Calculated properties

Q: What does r2SCAN give for the (1 3 0) surface of MnCo2As (I-4)?
A: The surface energy σ is 1.07 J m⁻².

Q: What does r2SCAN give for the (110) surface of Heusler Pd2TiSn (Fm-3m)?
A: The surface energy σ is 1.35 J m⁻².

Task: estimate the r2SCAN result for the (3 3 1) surface of NaAl22As13Te14 (F-43m) (remark: perhaps lowered by a distortion).
Answer: surface energy σ 0.69 J m⁻²

Q: What does r2SCAN give for the (1 1 1) surface of GaGe14As (F-43m)?
A: The surface energy σ is 1.07 J m⁻².

Q: What does r2SCAN give for the (11-20) surface of Sc3VO6 (R-3)?
A: The surface energy σ is 1.53 J m⁻².

Q: What does r2SCAN give for the (010) surface of Rb4KBaMg8Ga8(NO)F48·2H2O (P1)?
A: The surface energy σ is 0.68 J m⁻².

Task: estimate the r2SCAN result for the (11-20) surface of ZrTaN3 (R3c).
Answer: surface energy σ 1.77 J m⁻²

Task: estimate the r2SCAN result for the (01-11) surface of CaMg3Zn2P4 (P-3m1).
Answer: surface energy σ 0.78 J m⁻²